Computed values

Calculations on oxygen on a monolayer of Ru on Rh on Ru(0001) with the mean of r²SCAN and BEEF-vdW yield an adsorption energy of atomic oxygen at 1/4 monolayer coverage of -2.89 eV, a ΔE<sub>ads</sub>(O, 1/4 → 1/2 ML) of -2.46 eV, an O adsorption energy (θ = 1/2 → 1 ML) of -1.77 eV, a change in work function at a coverage of 1/4 monolayer of 0.24 eV, a perpendicular O–substrate stretch at θ = 1/4 ML of 475 cm^-1 and a surface–subsurface layer swap energy with adsorbed O of 0.065 eV/atom.

Calculations on S for Si in plane 1 (site 1, with 2 Ge and 2 Si as neighbours) at a contact of amorphous Ti0.50(Si,Ge)0.50 on Si0.5Ge0.5, sample 11 with r²SCAN (VASP, relaxed) yield an impurity segregation energy from the bulk of -1.45 eV, a change in n-type Schottky barrier height of -0.107 eV and a V<sub>doped</sub> − V<sub>undoped</sub> of -0.559 Å3.

With PET-MAD (a learned potential), we obtain for the Si⁰ → Si³⁺ → O diffusion pathway of B at the rough Si(001)–SiO<sub>2</sub> boundary (entry 58, Si–Si = 2.32 Å, Si–O–Si = 168°) a reaction energy of the hop of -0.216 eV and a migration barrier height ΔE<sub>m</sub> of 2.14 eV.

Calculations on As_Si at the a-Ti<sub>0.50</sub>Si<sub>0.50</sub>/Si contact (plane 4, site 1, 4 Si neighbours, sample 3) with r²SCAN (VASP, relaxed) yield an impurity segregation energy from the bulk of -0.0304 eV, a change in n-type Schottky barrier height of -0.303 eV and a V<sub>doped</sub> − V<sub>undoped</sub> of 5.42 Å3.

Calculations on substitutional B on Si site 7 (7 Ti and 2 Si neighbors) in the film of the amorphous Ti<sub>0.50</sub>Si<sub>0.50</sub>/Si contact (sample 17) with PET-MAD (a learned potential, unrelaxed) yield an impurity segregation energy from the bulk of 0.211 eV.

With PET-MAD (a learned potential), we obtain for Si hopping along Si⁰-C(for Si²⁺)-O at a Si(001)/SiO2 interface, model B (entry 46: Si-Si 2.34 Å, Si-O-Si 150°) at +1.4% strain a reaction energy of the hop of 0.854 eV and a migration barrier height ΔE<sub>m</sub> of 3.44 eV.

With PET-MAD (a learned potential), we obtain for a Σ11(113) grain boundary in Cu with C in hole 2 and S for its roomy atom, in a 4-fold cell a per-defect segregation energy of -0.149 eV, a grain boundary formation energy of 0.23 J m⁻² and a GB excess volume of 0.576 Å.

With r²SCAN (our DFT code, on a learned potential's structure), we obtain for the (11-23) ruthenium grain boundary a grain boundary specific resistivity of 0.6202 fΩ m².

Calculations on the C-doped Co Σ3(111) grain boundary (tight substitutional site, 4-fold cell) with r2SCAN yield a per-defect segregation energy of 1.02 eV, a grain boundary formation energy of 0.915 J m⁻² and a GB excess volume of 0.526 Å.

With PET-MAD (a learned potential), we obtain for Pb diffusion via the O–Si⁴⁺–O path around site 12 (∠Si–O–Si = 131° and 129°) in Si(110)/SiO<sub>2</sub> interface model A at a strain of -0.1% an E<sub>f</sub> (relative to the atom in c-Si) of 2.08 eV and a reaction energy of the hop of 1.10 eV.

With the mean of r²SCAN and BEEF-vdW, we obtain for the O/Co(0001) system at an applied strain of -2% an adsorption energy of atomic oxygen at 1/4 monolayer coverage of -2.49 eV, a ΔE<sub>ads</sub>(O, 1/4 → 1/2 ML) of -1.52 eV, an O adsorption energy (θ = 1/2 → 1 ML) of -0.592 eV, a change in work function at a coverage of 1/4 monolayer of 0.78 eV, a perpendicular O–substrate stretch at θ = 1/4 ML of 512 cm^-1 and a surface–subsurface layer swap energy with adsorbed O of 0.00 eV/atom.

Calculations on the Co Σ27(115) GB with Si segregated to the small-volume substitutional site with r2SCAN yield a per-defect segregation energy of -0.273 eV, a grain boundary formation energy of 0.789 J m⁻² and a GB excess volume of 0.736 Å.

Calculations on the insertion of BF into H3C-SiH2F with CCSD(T) (PySCF, basis: jun-cc-pV(T+d)Z) yield a ΔE<sub>r</sub> of -161.29 kJ mol⁻¹ and a singlet-triplet energy difference of the attacking reactant of 346.16 kJ mol⁻¹.

With PET-MAD (a learned potential, grain ang: 18, relaxed ang: 14), we obtain for the Σ = 11 (332) boundary in rhodium a grain boundary formation energy of 1.08 J m⁻² and a GB excess volume of 0.228 Å.

With PET-MAD (a learned potential), we obtain for a Σ5(310) molybdenum grain boundary with oxygen segregated to both interstitial site 3 and the tight substitutional site, and carbon to the spacious substitutional site a per-defect segregation energy of -2.12 eV and a GB excess volume of 1.63 Å.

Calculations on Se hopping along O-Si⁴⁺-O at a Si(001)/SiO2 interface, model B (around 21: Si-O-Si 150° and 141°) with PET-MAD (a learned potential) yield a reaction energy of the hop of -1.02 eV and a migration barrier height ΔE<sub>m</sub> of 0.45 eV.

With PET-MAD (a learned potential, unrelaxed), we obtain for Sn for Ge in plane 5 (site 8, with 1 Ge and 3 Si as neighbours) at a contact of amorphous Ti0.50(Si,Ge)0.50 on Si0.5Ge0.5, wide sample 2 an impurity segregation energy from the bulk of -0.0253 eV.

Calculations on Ge hopping along Ge(for Si²⁺)-O-Hf(for Si²⁺) at a Si(110)/SiO2 interface, model A (across 24: Si-O-Si 146°) at -0.1% strain with PET-MAD (a learned potential) yield an E<sub>f</sub> (relative to the atom in c-Si) of 0.941 eV and a reaction energy of the hop of 0.425 eV.

With a tunnelling model on r²SCAN (our DFT code, unrelaxed), we obtain for Se-doped a-Ti<sub>0.50</sub>Si<sub>0.50</sub>/Si contact sample 3 (dopant on Si site 1, layer 2, coordination: 1 Ti + 4 Si) a log₁₀(ρ<sub>c</sub> in Ω·cm²) of -9.40.

With PET-MAD (a learned potential), we obtain for a Σ11(332) grain boundary in Cu with S in hole 1 and its roomy atom taken out and its tight atom taken out a per-defect segregation energy of -0.773 eV and a GB excess volume of 0.809 Å.

With r²SCAN (VASP, on a learned potential's structure), we obtain for the carbon jump from O-site NH via Si⁴⁺ to O, around site 4 (Si-O-Si bond angles 126° and 162°) in model A of the Si(001)/SiO<sub>2</sub> interface strained by +4.8% a reaction energy of the hop of 1.93 eV and a migration barrier height ΔE<sub>m</sub> of 3.37 eV.

With BEEF-vdW (Quantum ESPRESSO), we obtain for oxygen on a monolayer of Ir on Ru on Os(0001) an adsorption energy of atomic oxygen at 1/4 monolayer coverage of -1.27 eV, a ΔE<sub>ads</sub>(O, 1/4 → 1/2 ML) of -0.982 eV and an O adsorption energy (θ = 1/2 → 1 ML) of -0.0403 eV.

Calculations on a Σ5(310) grain boundary in W with H in hole 1 and H in hole 3 with PET-MAD (a learned potential) yield a per-defect segregation energy of -1.07 eV and a GB excess volume of 0.479 Å.

With r²SCAN (VASP), we obtain for the O adlayer formed by exposing a monolayer of Rh on Pt(111) to 1000 langmuir of O<sub>2</sub> at 250 K a differential E<sub>ads</sub>(O) at final coverage of -1.77 eV and an average adsorption energy per O atom of -2.23 eV.